Calculated properties

rutile-type O2Os, r2SCAN structure / r2SCAN + SOC / Fermi velocity averaged over the Fermi surface 3.62 ×10⁵ m/s
Au3Zr (No. 59), r2SCAN structure, axes a < c < b / r2SCAN + SOC / Fermi velocity averaged over the Fermi surface 5.23 ×10⁵ m/s
LuAl (Pbcm), r2SCAN structure, axes c < a < b / r2SCAN + SOC / Fermi velocity averaged over the Fermi surface 2.94 ×10⁵ m/s
ThCr2Si2-type Pd2Sb2Sr (No. 139), r2SCAN structure / DFT (PBEsol) / Fermi velocity averaged over the Fermi surface 8.03 ×10⁵ m/s
LaZn5 (No. 191), r2SCAN structure / LAK / Fermi velocity averaged over the Fermi surface 6.76 ×10⁵ m/s
WAl12 (Im-3), r2SCAN structure / r2SCAN + SOC / Fermi velocity averaged over the Fermi surface 6.10 ×10⁵ m/s
B2RuY (No. 62), r2SCAN structure, axes b < a < c / DFT (PBEsol) / Fermi velocity averaged over the Fermi surface 1.96 ×10⁵ m/s
CsCl-type AlRu, r2SCAN structure / DFT (r2SCAN) / Fermi velocity averaged over the Fermi surface 7.30 ×10⁵ m/s
AsInPt5 (No. 123), r2SCAN structure / LAK / Fermi velocity averaged over the Fermi surface 7.91 ×10⁵ m/s
Pt8Ti (No. 139), r2SCAN structure / hybrid DFT (HSE06) / Fermi velocity averaged over the Fermi surface 6.61 ×10⁵ m/s
Al2Ge2Sr (No. 164), r2SCAN structure / DFT (r2SCAN) (remark: its Fermi surface is small, so slight doping could change this greatly; it has a gap, or nearly one, in some functional, so may be no metal) / Fermi velocity averaged over the Fermi surface 3.61 ×10⁵ m/s
PdSrTl2 (No. 63), r2SCAN structure, axes a < c < b / hybrid DFT (HSE06) / Fermi velocity averaged over the Fermi surface 7.64 ×10⁵ m/s
CrB-type PdZr, r2SCAN structure, axes a < c < b / LAK (remark: the lattice has imaginary phonons at 295 K in one or more functionals) / Fermi velocity averaged over the Fermi surface 4.45 ×10⁵ m/s
P3Sn (No. 166), r2SCAN structure / hybrid DFT (HSE06) / Fermi velocity averaged over the Fermi surface 8.40 ×10⁵ m/s
CuCo2S4 (Fd-3m), r2SCAN structure / hybrid DFT (HSE06) / Fermi velocity averaged over the Fermi surface 4.64 ×10⁵ m/s
AlLa3 (No. 221), r2SCAN structure / DFT (PBEsol) (remark: the lattice has imaginary phonons at 295 K in one or more functionals) / Fermi velocity averaged over the Fermi surface 4.01 ×10⁵ m/s
Sn3Zr5 (No. 193), r2SCAN structure / r2SCAN + SOC / Fermi velocity averaged over the Fermi surface 3.55 ×10⁵ m/s
SrTl (No. 221), r2SCAN structure / LAK / Fermi velocity averaged over the Fermi surface 9.50 ×10⁵ m/s
Rh2P (Fm-3m), r2SCAN structure / DFT (r2SCAN) / Fermi velocity averaged over the Fermi surface 9.19 ×10⁵ m/s
Au2Ge2Sr (No. 139), r2SCAN structure / DFT (r2SCAN) / Fermi velocity averaged over the Fermi surface 9.81 ×10⁵ m/s
CaCu5-type Cu5Y, r2SCAN structure / hybrid DFT (HSE06) / Fermi velocity averaged over the Fermi surface 8.69 ×10⁵ m/s
HfRhSn (No. 189), r2SCAN structure / hybrid DFT (HSE06) / Fermi velocity averaged over the Fermi surface 6.03 ×10⁵ m/s
GePd2Y (No. 62), r2SCAN structure, axes c < b < a / DFT (PBEsol) / Fermi velocity averaged over the Fermi surface 3.42 ×10⁵ m/s
L21 GaNi2Ta, r2SCAN structure / DFT (r2SCAN) (remark: the lattice has imaginary phonons at 295 K in one or more functionals) / Fermi velocity averaged over the Fermi surface 4.41 ×10⁵ m/s